Simulation summary

| Crystal | Symmetry | Method | Result |
|---|---|---|---|
| Bi3HfNbO9 | P21 | r2SCAN | B_0 71 GPa |
| monoclinic Ta₂CoIrSn₂ | #6 | HSE06 | calculated E_g (direct) 1.50 eV; calculated SOC-corrected band gap 1.35 eV; calculated direct band gap with SOC 1.46 eV |